Calculated properties

Crystal, Symmetry, Case, Functional, Remark, Result
Al2Cu2TeSeS2, P1, -, DFT-r2SCAN, -, density 4.422 g/cm³; mean distance to the nearest neighbour 2.354 Å; lattice constant a 5.560 Å; lattice constant b 5.567 Å; lattice constant c 10.96 Å; mean distance from Se to its 4 nearest neighbours 2.417 Å
RbNaCdSe2, Cccm, -, SevenNet-0 (machine-learned potential), -, elastic Debye temperature 119.9 K
In7AgBa2, P-4m2, "neutral vacancy on the In sublattice (V_In) (site 4 of 5), 30 atoms per supercell, pure elements as reference", SOGGA, doubtful: it includes the strain energy of another functional's geometry, defect formation energy 1.0 eV
Ag5InSn, C2/c, -, HSEsol, -, density of states within about 0.4 eV of the Fermi level 0.225 states/eV per atom
Al2CaB2O7, R32, "Sn incorporated on the Al sublattice (Sn_Al), on 1 of 8 sublattice sites", PBEsol+U, -, net spin moment of the cell 1 μB; largest spin moment on one atom 0.361 μB
MnPtPdNi5, P4/mmm, -, DFT-r2SCAN, -, volume 12 Å³/atom
RuZr6Te2, P31m, "I incorporated on the Te sublattice (I_Te), on 1 of 6 sublattice sites", DFT-r2SCAN, -, lattice constant a 7.882 Å; lattice constant c 3.630 Å; mean distance from the doped site to its 9 nearest neighbours 3.028 Å; change in volume per atom 0.103 %
(100)-oriented Ga2Cu4Au5 surface, C2/m, thickness t = 8.6 Å, DFT-r2SCAN, -, work function 4.6 eV